Formula	Theory	Remark	Result
gas-phase reaction BCl2(OH) → BCl(OH) + Cl	r2SCAN-D4//PBE0-D3(BJ)	not checked against measurements	bond dissociation enthalpy at 298 K 488.8 kJ/mol
gas-phase reaction InBr3(NMe3) → InBr3 + NMe3	ωB97M-V//PBE0-D3(BJ)	this method missed its lab check	bond dissociation enthalpy at 298 K 143.0 kJ/mol; Gibbs free energy of reaction at 298 K and 1 bar 92 kJ/mol; Gibbs free energy of reaction at 500 K and 1 bar 56 kJ/mol; Gibbs free energy of reaction at 700 K and 1 bar 20 kJ/mol
gas-phase reaction GeMe2 → GeMe + Me	ωB97M-V//PBE0-D3(BJ)	a structure keeps a stray imaginary mode	bond dissociation enthalpy at 298 K 266.8 kJ/mol; Gibbs free energy of reaction at 298 K and 1 bar 225 kJ/mol; Gibbs free energy of reaction at 500 K and 1 bar 195 kJ/mol; Gibbs free energy of reaction at 700 K and 1 bar 165 kJ/mol
gas-phase reaction SiCl4(NH2Me) → SiCl4 + MeNH2	ωB97M(2)//PBE0-D3(BJ)	not checked against measurements	bond dissociation enthalpy at 298 K 22.4 kJ/mol